{"compound": "Co3GaAl2 intermetallic", "space_group": "P4/mmm", "system": "substitutional Pb on the Ga site, 1 in 4", "method": "DFT (r2SCAN)", "density of states within about 0.4 eV of the Fermi level [states/eV per atom]": 0.426, "spin polarisation near the Fermi level [%]": 18.39, "net spin moment of the cell [μB]": 4.162, "largest spin moment on one atom [μB]": 0.691}
{"compound": "rocksalt CdO", "system": "substitutional As on the O site, 12.5% As", "method": "hybrid DFT (HSE06)", "density of states within about 0.4 eV of the Fermi level [states/eV per atom]": 0.265}
{"compound": "Sc6RuTe2 (scandium ruthenium telluride)", "space_group": "P31m", "system": "substitutional Y on the Sc site (11-fold site), 1 in 18", "method": "DFT (r2SCAN)", "density of states within about 0.4 eV of the Fermi level [states/eV per atom]": 0.827}
{"compound": "Nb2WCrC2 (niobium tungsten chromium carbide)", "space_group": "P4mm", "system": "neutral Nb-on-W antisite, 24-atom cell", "method": "hybrid DFT (HSE06)", "density of states within about 0.4 eV of the Fermi level [states/eV per atom]": 0.381}
{"compound": "Ti2RuAl3 intermetallic", "space_group": "P6_3/mmc", "system": "neutral H interstitial defect, 36-atom cell", "method": "DFT (r2SCAN)", "density of states within about 0.4 eV of the Fermi level [states/eV per atom]": 0.801}
{"compound": "TaIr intermetallic", "space_group": "Pmma", "system": "substitutional Hf on the Ta site (site 1 of 2), 1 in 12", "method": "HSEsol", "density of states within about 0.4 eV of the Fermi level [states/eV per atom]": 0.597}
{"compound": "Ca2ZrPd9 intermetallic", "space_group": "P4/mmm", "method": "optB88-vdW", "density of states within about 0.4 eV of the Fermi level [states/eV per atom]": 0.672}
{"compound": "Pb4ZnSnHg2Te8", "space_group": "C2/m", "method": "DFT (r2SCAN)", "density of states within about 0.4 eV of the Fermi level [states/eV per atom]": 0.257}
{"compound": "MnFe2PtPd2 intermetallic", "space_group": "P-1", "method": "DFT (r2SCAN)", "density of states within about 0.4 eV of the Fermi level [states/eV per atom]": 0.586, "spin polarisation near the Fermi level [%]": -51.83, "largest spin moment on one atom [μB]": 3.951}
{"compound": "Hf4ZrRh intermetallic", "space_group": "P4/mmm", "system": "substitutional Y on the Hf site (12-fold site), 25% Y", "method": "DFT (LDA)", "density of states within about 0.4 eV of the Fermi level [states/eV per atom]": 1.183}
{"compound": "1T-TaS2", "space_group": "P-3m1", "method": "optB86b-vdW", "density of states within about 0.4 eV of the Fermi level [states/eV per atom]": 0.466}
{"compound": "Ta3Sn", "space_group": "Pm-3n", "method": "DFT (r2SCAN)", "density of states within about 0.4 eV of the Fermi level [states/eV per atom]": 0.932}
{"compound": "rock-salt TiN", "space_group": "Fm-3m", "system": "Sc substituting for Ti, 6.25% Sc", "method": "mBEEF", "density of states within about 0.4 eV of the Fermi level [states/eV per atom]": 0.383}
{"compound": "TiCoAl5", "space_group": "P4/mmm", "method": "hybrid DFT (HSE06)", "density of states within about 0.4 eV of the Fermi level [states/eV per atom]": 0.256}
{"compound": "ZrPt2Se4Te2", "space_group": "P3m1", "system": "neutral Zr-on-Pt antisite (next to 3 Se and 3 Te), 36-atom cell", "method": "r2SCAN+D3(BJ)", "density of states within about 0.4 eV of the Fermi level [states/eV per atom]": 0.202}
{"compound": "Ta4VN5 (tantalum vanadium nitride)", "space_group": "P-6m2", "method": "r2SCAN+D3(BJ)", "density of states within about 0.4 eV of the Fermi level [states/eV per atom]": 0.073}
{"compound": "hexagonal Ni3N", "system": "neutral Ni vacancy, 24-atom cell", "method": "hybrid DFT (HSE06)", "density of states within about 0.4 eV of the Fermi level [states/eV per atom]": 0.366}
{"compound": "VWGeSi3", "space_group": "P4mm", "system": "substitutional As on the Ge site, 1 in 4", "method": "DFT (r2SCAN)", "density of states within about 0.4 eV of the Fermi level [states/eV per atom]": 0.285}
{"compound": "NiAs-type AlP", "space_group": "P63/mmc", "system": "Ir substituting for Al, 6.25% Ir", "method": "SCAN+rVV10", "density of states within about 0.4 eV of the Fermi level [states/eV per atom]": 0.115}
{"compound": "Pt5Sn2", "space_group": "P4/mmm", "system": "Ni substituting for Pt (12-fold site), 1 in 20", "method": "GAM", "density of states within about 0.4 eV of the Fermi level [states/eV per atom]": 0.333}
{"compound": "Mg3Cu2In2", "space_group": "P2/m", "method": "DFT (PBEsol)", "density of states within about 0.4 eV of the Fermi level [states/eV per atom]": 0.334}
{"compound": "Ti7VC4", "space_group": "R3m", "system": "Zr substituting for Ti (site 2 of 3), 14.3% Zr", "method": "WC", "density of states within about 0.4 eV of the Fermi level [states/eV per atom]": 0.645}
{"compound": "FePtCu intermetallic", "space_group": "Imm2", "system": "neutral Pt vacancy, 27-atom cell", "method": "SOGGA", "density of states within about 0.4 eV of the Fermi level [states/eV per atom]": 0.658, "spin polarisation near the Fermi level [%]": -48.84, "net spin moment of the cell [μB]": 29.73, "largest spin moment on one atom [μB]": 2.998}
{"compound": "Sn2Ge5", "space_group": "P-1", "system": "Sb substituting for Ge (site 2 of 5), 1 in 20", "method": "DFT (LDA)", "density of states within about 0.4 eV of the Fermi level [states/eV per atom]": 0.166}
{"compound": "Ta2AlC MAX phase", "space_group": "P63/mmc", "system": "Hg substituting for Al, 1 in 8", "method": "hybrid DFT (HSE06)", "density of states within about 0.4 eV of the Fermi level [states/eV per atom]": 0.271}
{"compound": "PtGaSi (platinum gallium silicide)", "space_group": "P4/nmm", "system": "neutral Ga-on-Si antisite, 24-atom cell", "method": "DFT (PBEsol)", "density of states within about 0.4 eV of the Fermi level [states/eV per atom]": 0.343}
{"compound": "Ti3WAl2C2 (titanium tungsten aluminum carbide)", "space_group": "P3m1", "method": "optB86b-vdW", "density of states within about 0.4 eV of the Fermi level [states/eV per atom]": 0.398}
{"compound": "CoPd2Ni5 intermetallic", "space_group": "C2/m", "method": "MVS", "density of states within about 0.4 eV of the Fermi level [states/eV per atom]": 1.212, "spin polarisation near the Fermi level [%]": -75.80, "largest spin moment on one atom [μB]": 2.011}
{"compound": "LaPt3B", "space_group": "P4mm", "system": "Au substituting for Pt (9-fold site), 16.7% Au", "method": "hybrid DFT (HSE06)", "density of states within about 0.4 eV of the Fermi level [states/eV per atom]": 0.334}
{"compound": "PdNi6 intermetallic", "space_group": "I4/mmm", "system": "substitutional Au on the Ni site (site 2 of 3), 1 in 30", "method": "DFT (PBEsol)", "density of states within about 0.4 eV of the Fermi level [states/eV per atom]": 1.509, "spin polarisation near the Fermi level [%]": -63.04, "net spin moment of the cell [μB]": 19.43, "largest spin moment on one atom [μB]": 0.691}
{"compound": "TiAg2Al9 intermetallic", "space_group": "P4/mmm", "system": "neutral Ag vacancy, 48-atom cell", "method": "HISS", "density of states within about 0.4 eV of the Fermi level [states/eV per atom]": 0.319}
{"compound": "Y3RhPd2Sn3 intermetallic", "space_group": "P31m", "method": "DFT (PBEsol)", "remark": "doubtful: the k-mesh, or the interpolation on it, may be too coarse", "density of states within about 0.4 eV of the Fermi level [states/eV per atom]": 0.410}